DFT (r2SCAN) predicts that Mn3N2 (manganese(II) nitride) [R-3c, #167] has a ⟨V_Bader⟩(Mn) of 10.6 Å3 and a ⟨V_Bader⟩(N) of 10.9 Å3. DFT (r2SCAN) gives GaIrCoHf [F-43m, #216] a ⟨V_Bader⟩(Hf) of 12.0 Å3, a ⟨V_Bader⟩(Co) of 13.1 Å3, a ⟨V_Bader⟩(Ir) of 21.6 Å3 and a ⟨V_Bader⟩(Ga) of 12.6 Å3. DFT (r2SCAN) gives K3Rb2IO6 [C2/m, #12] a ⟨V_Bader⟩(Rb) of 25.5 Å3, a ⟨V_Bader⟩(K) of 19.6 Å3, a ⟨V_Bader⟩(I) of 8.9 Å3 and a ⟨V_Bader⟩(O) of 16.1 Å3. DFT (r2SCAN) predicts that Ag2GeSiS4 [Pmn2_1, #31] has a ⟨V_Bader⟩(Ag) of 21.3 Å3, a ⟨V_Bader⟩(Ge) of 20.3 Å3, a ⟨V_Bader⟩(Si) of 6.0 Å3 and a ⟨V_Bader⟩(S) of 26.3 Å3.